Calculated properties

## fluorinated bixbyite In<sub>2</sub>O<sub>3</sub>(111) at a bridging F coverage of 3.4 nm⁻², surface In atom (bonded to 5 O, and to Cl of the adsorbate; 1.6 Å below the adsorbate-free surface's top heavy atom) beside reacted HCl (split into Cl (on In) and H (on O)), coverage 0.56 per nm²
PBEsol ΔSCF on r²SCAN+rVV10 geometries results
remark: its lab check passed, but had no case like this; other products may be lower
In 3d5/2 core-level shift with respect to the substrate line: 0.86 eV